DFT results

W3MoGeSi7 (Imm2), Nb substituting for W (next to 1 Ge and 9 Si), 1 in 9
functional: DFT-HSE06
DOS near E$_F$ (about ±0.4 eV): 0.138 states/eV per atom

Al$_2$Ag$_2$Sr (P4/nmm), (110) surface, 6.6 Å thick
functional: DFT-HSE06
remark: doubtful: it includes the strain energy of another functional's geometry
surface energy γ: 0.86 J m-2